Computed values

[rev-vdW-DF2] the reaction Mo(N(CH3)2)2* + O* → Mo(CH3NCH2)(N(CH3)2)* + OH* on Mo(111) (remark: this method puts whole depositions too far uphill): reaction energy (each species adsorbed separately) = 0.45 eV
[rev-vdW-DF2] dissociation step cyclo[CH₂CHCHCHCHCH]_ads → C₆H₆_ads + H_ads on the W(110) slab (remark: not checked against measurements): reaction energy (each species adsorbed separately) = -0.84 eV
[optB88-vdW//rev-vdW-DF2] the reaction C2* → 2 C* on Ir(111) (remark: not checked against measurements): reaction energy (each species adsorbed separately) = -0.92 eV
[rev-vdW-DF2] bond scission of adsorbed CHNH that gives HCN* and H* on ruthenium (101̄1) (remark: not checked against measurements): reaction energy (each species adsorbed separately) = -0.01 eV
[optB88-vdW//rev-vdW-DF2] cyclo[CH(O)CH₂CH₂CHCHCH₂CH₂CH]* → cod* + O* on Rh(211), cod: 1,5-cyclooctadiene (remark: not checked against measurements): reaction energy (each species adsorbed separately) = -0.83 eV
[r2SCAN+rVV10] amorphous HfO₂ with 6.7 OH/nm², reaction [C4H10N]* + HfCp(NMe2)3 → NMe2* + [C4H10N]Hf(C5H5)(NMe2)2 (HfCp(NMe2)3 = (cyclopentadienyl)tris(dimethylamido)hafnium) at a full inhibitor layer of butylamine (bound by BuNH2 + OH* → C4H10N* + H2O; 4.2 per nm²), less one molecule per cell,, in-plane cell area 1.19 nm² (remark: not checked against measurements; one patch of a glass that a learned potential made): reaction energy (from the separated reactants to the separated products) = 0.31 eV
[optB88-vdW//rev-vdW-DF2] decomposition of adsorbed MoO₂(NH)Br₂ to adsorbed MoO₂Br₂ and NH over the Mo/N-terminated (001) surface of β-Mo₂N (remark: this method puts whole depositions too far uphill): reaction energy (each species adsorbed separately) = -1.34 eV
[optB88-vdW//r2SCAN+rVV10] Si0.5Ge0.5(100)-(2×1), with one H on each dimer atom, reaction Ge-H* + aniline → Ge-NHPh* + H2, 1.22 nm² cell (remark: not checked against measurements; one random arrangement of the alloy): reaction energy (from the separated reactants to the separated products) = -0.22 eV